First-principles data

YPt2Cu in I4/mmm, (100) surface, 10.2 Å film
functional: r²SCAN
computed band gap: 0.00 eV